Q: What does r²SCAN give for Na_Ca–O_F in fluorite calcium difluoride?
A: The binding energy (positive if they attract) (Na_Ca(-1) + O_F(0) → Na_Ca–O_F(-1)) is 0.09 eV and the binding energy (positive if they attract) (Na_Ca(-1) + O_F(-1) → Na_Ca–O_F(-2)) is -0.94 eV.